DFT results

At the SevenNet-0 (machine-learned potential) level, SnGe (Fmmm) shows a heat of formation of 0.13 eV atom⁻¹.
According to PBE, a Cl dopant on an O site in Ba₂CuO₂Se (P4/mmm, tetragonal) (1-in-8 replacement) has a lattice parameter a of 4.164 Å, a c-axis lattice parameter of 7.572 Å, a mean distance between the dopant and its 2 nearest neighbours of 2.252 Å and a volume change per atom of 3.889 %.